Simulation summary

[r2SCAN+rVV10 shifted to the HSE06 gap] C13SbN2H11Br2 [Cm]: photon energy at which the direct absorption coefficient reaches 1 μm⁻¹ = 2.98 eV, calculated absorption onset relative to the band gap = 0.11 eV, photon energy at which the direct absorption coefficient reaches 10 μm⁻¹ = 3.03 eV, α_dir(589 nm) = 0.00 per μm, theoretical maximum power conversion efficiency of a 0.5 μm thick solar cell from direct absorption = 4.0 %
[r2SCAN+rVV10 shifted to the HSE06 gap] CsKGeSeS₂ [C2/m, No. 12]: photon energy at which the direct absorption coefficient reaches 1 μm⁻¹ = 3.37 eV, calculated absorption onset relative to the band gap = 0.43 eV, photon energy at which the direct absorption coefficient reaches 10 μm⁻¹ = 4.07 eV, α_dir(589 nm) = 0.00 per μm, theoretical maximum power conversion efficiency of a 0.5 μm thick solar cell from direct absorption = 1.6 %
[r2SCAN+rVV10 shifted to the HSE06 gap] RbKPaCl₆ [P3̄1c, No. 163]: photon energy at which the direct absorption coefficient reaches 1 μm⁻¹ = 4.94 eV, calculated absorption onset relative to the band gap = 1.45 eV, photon energy at which the direct absorption coefficient reaches 10 μm⁻¹ = 5.03 eV, α_dir(589 nm) = 0.00 per μm, theoretical maximum power conversion efficiency of a 0.5 μm thick solar cell from direct absorption = 0.1 %
[r2SCAN shifted to the HSE06 gap] K₃NpMo₂O₁₀ [P1̄, No. 2]: photon energy at which the direct absorption coefficient reaches 1 μm⁻¹ = 3.96 eV, calculated absorption onset relative to the band gap = 0.00 eV, photon energy at which the direct absorption coefficient reaches 10 μm⁻¹ = 6.32 eV, α_dir(589 nm) = 0.00 per μm, theoretical maximum power conversion efficiency of a 0.5 μm thick solar cell from direct absorption = 0.0 %
[r2SCAN+U+rVV10 shifted to the HSE06 gap] CrICl₂ [C2/m, No. 12]: photon energy at which the direct absorption coefficient reaches 1 μm⁻¹ = 2.90 eV, calculated absorption onset relative to the band gap = 0.14 eV, photon energy at which the direct absorption coefficient reaches 10 μm⁻¹ = 3.24 eV, α_dir(589 nm) = 0.00 per μm, theoretical maximum power conversion efficiency of a 0.5 μm thick solar cell from direct absorption = 5.8 %
[r2SCAN shifted to the HSE06 gap+SOC] Rb3Na2I3Cl2 [I4/mmm]: photon energy at which the direct absorption coefficient reaches 1 μm⁻¹ = 4.52 eV, calculated absorption onset relative to the band gap = 0.08 eV, photon energy at which the direct absorption coefficient reaches 10 μm⁻¹ = 5.63 eV, α_dir(589 nm) = 0.00 per μm, theoretical maximum power conversion efficiency of a 0.5 μm thick solar cell from direct absorption = 0.0 %
[r2SCAN+rVV10 shifted to the HSE06 gap] C₁₀H₁₄N₂O₅ [P1, No. 1]: photon energy at which the direct absorption coefficient reaches 1 μm⁻¹ = 4.45 eV, calculated absorption onset relative to the band gap = 0.01 eV, photon energy at which the direct absorption coefficient reaches 10 μm⁻¹ = 4.49 eV, α_dir(589 nm) = 0.00 per μm, theoretical maximum power conversion efficiency of a 0.5 μm thick solar cell from direct absorption = 0.0 %
[r2SCAN shifted to the HSE06 gap] KNaPrTaO₅ [P4/nmm, No. 129] (remark: 4f levels left out): photon energy at which the direct absorption coefficient reaches 1 μm⁻¹ = 5.88 eV, calculated absorption onset relative to the band gap = 0.98 eV, photon energy at which the direct absorption coefficient reaches 10 μm⁻¹ = 6.51 eV, α_dir(589 nm) = 0.00 per μm, theoretical maximum power conversion efficiency of a 0.5 μm thick solar cell from direct absorption = 0.0 %
[r2SCAN+rVV10 shifted to the HSE06 gap] C10H9BrCuNS [P-1]: photon energy at which the direct absorption coefficient reaches 1 μm⁻¹ = 3.24 eV, calculated absorption onset relative to the band gap = 0.04 eV, photon energy at which the direct absorption coefficient reaches 10 μm⁻¹ = 3.85 eV, α_dir(589 nm) = 0.00 per μm, theoretical maximum power conversion efficiency of a 0.5 μm thick solar cell from direct absorption = 2.0 %
[r2SCAN+rVV10 shifted to the HSE06 gap] C₁₅H₉F₅N₂O₃ [P1̄, No. 2]: photon energy at which the direct absorption coefficient reaches 1 μm⁻¹ = 3.54 eV, calculated absorption onset relative to the band gap = 0.03 eV, photon energy at which the direct absorption coefficient reaches 10 μm⁻¹ = 3.75 eV, α_dir(589 nm) = 0.00 per μm, theoretical maximum power conversion efficiency of a 0.5 μm thick solar cell from direct absorption = 1.1 %
[r2SCAN+rVV10 shifted to the HSE06 gap] SiPF [P3m1]: photon energy at which the direct absorption coefficient reaches 1 μm⁻¹ = 4.00 eV, calculated absorption onset relative to the band gap = 0.64 eV, photon energy at which the direct absorption coefficient reaches 10 μm⁻¹ = 4.67 eV, α_dir(589 nm) = 0.00 per μm, theoretical maximum power conversion efficiency of a 0.5 μm thick solar cell from direct absorption = 0.1 %
[r2SCAN+U shifted to the HSE06 gap] SrFeF₄ [C2/c, No. 15]: photon energy at which the direct absorption coefficient reaches 1 μm⁻¹ = 4.60 eV, calculated absorption onset relative to the band gap = 0.76 eV, photon energy at which the direct absorption coefficient reaches 10 μm⁻¹ = 7.89 eV, α_dir(589 nm) = 0.00 per μm, theoretical maximum power conversion efficiency of a 0.5 μm thick solar cell from direct absorption = 0.0 %